First-principles data

Formula; Space group; Case; Theory; Remark; Result
LaRhSb2; C2/m; Pd substituting for Rh, 1 in 8; DFT (r2SCAN); -; average distance from the dopant site to its 4 nearest neighbors 2.655 Å
gamma-tellurium(IV) oxide; -; Te-site Pd, 25% Pd; DFT (r2SCAN); -; "average distance from the dopant site to its 4 nearest neighbors 2.006 Å; volume change per atom -13.05 %"
CuRh2O4; Fd-3m; O-site N, 1 in 16; DFT (r2SCAN); -; average distance from the dopant site to its 4 nearest neighbors 1.939 Å
HfGe3Si2N8; C2/m; N-site P (next to 1 Ge, 1 Hf and 2 Si), 1 in 16; DFT (r2SCAN); doubtful: the result may have an error that comes from the set-up or the analysis; average distance from the dopant site to its 4 nearest neighbors 2.316 Å
zinc-blende gallium(III) phosphide; F-43m; Ga-site Na, 25% Na; DFT (r2SCAN); -; "average distance from the dopant site to its 4 nearest neighbors 2.763 Å; volume change per atom 4.117 %"
Ga7N2P3As2; P1; N-site O (site 2 of 2), 1 in 4; DFT (r2SCAN); doubtful: the cells may differ in a second way, such as a distortion that only some of them made, so their differences needn't come from the stated change; average distance from the dopant site to its 4 nearest neighbors 2.207 Å
Al4CO4; Cmc21; Li substituting for Al (site 2 of 3), 1 in 24; hybrid DFT (HSE06); doubtful: a label or description may not fit the structure that was computed; average distance from the dopant site to its 4 nearest neighbors 2.054 Å
silver tetracyanoborate (AgBC4N4); P-43m; Ag-site Pd, 1 in 4; DFT (r2SCAN); -; "average distance from the dopant site to its 4 nearest neighbors 2.127 Å; volume change per atom -5.097 %"
AgH4WNS4; I-4; N-site Ge, 1 in 4; r2SCAN+D3(BJ); -; "average distance from the dopant site to its 4 nearest neighbors 1.516 Å; volume change per atom 3.793 %"
reidite (zirconium orthosilicate); -; Si-site Pt, 1 in 8; DFT (r2SCAN); doubtful: the cells may differ in a second way, such as a distortion that only some of them made, so their differences needn't come from the stated change; average distance from the dopant site to its 4 nearest neighbors 1.955 Å
Cu2SnTe3; Imm2; Pb substituting for Cu, 1 in 10; DFT (r2SCAN); doubtful: a label or description may not fit the structure that was computed; average distance from the dopant site to its 4 nearest neighbors 3.092 Å
tetragonal trizinc diphosphide; -; Zn-site Au (site 2 of 3), 1 in 24; DFT (r2SCAN); doubtful: the result may have an error that comes from the set-up or the analysis; average distance from the dopant site to its 4 nearest neighbors 2.493 Å
breyite (monocalcium silicate); -; Si-site Pd (site 2 of 3), 1 in 6; hybrid DFT (HSE06); doubtful: a label or description may not fit the structure that was computed; average distance from the dopant site to its 4 nearest neighbors 1.971 Å
copper(I) tetracyanoborate (CuBC4N4); P-43m; Cu-site Pb, 1 in 4; DFT (PBEsol); -; "average distance from the dopant site to its 4 nearest neighbors 2.528 Å; volume change per atom 5.401 %"
ditellurium bromide (Te2Br); Pnma; Te-site I (site 1 of 4), 1 in 32; r2SCAN+D3(BJ); doubtful: the cell, or its vacuum, may be too small for this result; average distance from the dopant site to its 4 nearest neighbors 3.233 Å
silicon(IV) selenide (SiSe2); P21/c; Si-site Ag (site 1 of 2), 6.25% Ag; r2SCAN+D3(BJ); -; "average distance from the dopant site to its 4 nearest neighbors 2.620 Å; volume change per atom 0.199 %"